DFT results

the cleavage of the W–O bond by aqueous F⁻ in the WO2(OH)-OWO2OH cluster model of WO3 (6 additional explicit waters, etchant concentration 1 mol/L, via initial coordination of the entering group to the metal) was studied in ωB97M-V/C-PCM//B3LYP-D4 (remark: this method missed its lab check; includes the metal's uptake of water; the metal may hold too few waters; forms with a further bridge, which can be much lower, were left out), where its free energy of the pre-reaction complex with respect to the isolated reactants at 25 °C equals -126.7 kJ mol⁻¹, its ΔG of TS1 for W-F bond formation at 25 °C with respect to the separate reactants equals -100.7 kJ mol⁻¹, its intermediate free energy referenced to the free reactants (bond not yet broken, entering group other than water bonded to the metal, 25 °C) equals -153.5 kJ mol⁻¹, its G(TS2) − G(separated reactants) for the W–O bond-breaking step at 25 °C equals -112.4 kJ mol⁻¹ and its Gibbs free energy of the product complex relative to the separated reactants at 25 °C equals -111.4 kJ mol⁻¹. Within ωB97M-V//ωB97X-D3(BJ), the gas-phase ion-pair formation e⁻ + Mg(EtCp)(OH) → Mg(OH)⁺ + EtCp⁻ + e⁻ (remark: not checked against measurements) is found to have a thermochemical threshold at 0 K of 9.15 eV. Within r2SCAN molecular dynamics, one impact of a neutral 25 eV Ar atom on Ge(100)-(2×1), with one Cl on each dimer atom (incident along the normal, aimed at a point 0.1 Å from the highest atom, which is Cl, on a line that passes 0.10 Å from Cl 2.0 Å above the top and 0.69 Å from Ge at the top, slab at 0 K, depths below the host's highest atom, negative above it) (remark: one trajectory, not a mean) is found to have an instantaneous separation r between the projectile and its nearest neighbour at 70.6 fs of 3.91 angstrom, an instantaneous separation r between the projectile and its nearest neighbour at 99.7 fs of 3.94 angstrom and an instantaneous separation r between the projectile and its nearest neighbour at 129.7 fs of 4.05 angstrom. Within HSE06, Hf on Al's site next to Mg on Al's site in wurtzite AlN in P63mc (charge +1, spin 1/2, about Cs symmetry, nucleus: Al with 4 N at 1.87 to 1.91 Å, 1.91 Å from the atom with the most spin) is found to have an aluminum-27 nuclear quadrupole coupling eQV_zz/h of 5.63 MHz, an EFG asymmetry (Vxx − Vyy)/Vzz of 0.34, an atomic spin population (Voronoi partitioning) of -0.004 electrons, a l = 0 projected spin population in the atom's PAW sphere of -0.003 electrons, an integrated p spin density inside the atomic PAW sphere of -0.005 electrons and a d contribution to the site's PAW-sphere spin magnetisation of 0.004 electrons. Si on Hf's site near the interface of HfO2/SiO2 on Si(001) (0.2 Å into the amorphous SiO2 from interface 3, the second interface of SiO2 with HfO2, at a site bonded to 6 O, Fermi level at the VBM of Si, against Si and hcp Hf) was studied in HSE06 (remark: one site in one model; a hybrid's energy for a metal is a doubtful reference; not checked against measurements), where its formation energy of the defect with charge q = 0 equals 3.42 eV. Cl on O's site in amorphous In-Ga-Zn oxide (In:Ga:Zn = 1:1:2) (mean over sites) was studied in r2SCAN (remark: a learned potential made the glass; not checked against measurements; the sites that gave a value needn't be typical), where its O vacancy filling energy relative to ½Cl2 (q = 0 empty, q = +1 filled, EF at the CBM, negative if exothermic) equals -2.25 eV. Within LDA, perovskite SrZrO3 with 2 K for Sr and 1 O vacancy per 8 formula units (most stable configuration found, stress-free, Pm symmetry, pseudocubic setting (a ≤ b ≤ c)) (remark: not checked against measurements; the cell is polar, so this may be a frozen ferroelectric's response; includes local shifts around the defects) is found to have an ionic polarisation using formal charges of 3.4 μC/cm². An O atom (bonded to 3 In and 2 Zn at 2.18 to 2.34 Å) in a-InGaZnO (In:Ga:Zn = 4:1:1) (quenched structure 6, no defects) was studied in HSE06 on r2SCAN geometries (remark: such values missed their lab check; a learned potential made the glass; the sign means little, as η is near 1), where its oxygen-17 quadrupolar coupling C_Q equals -2.46 MHz.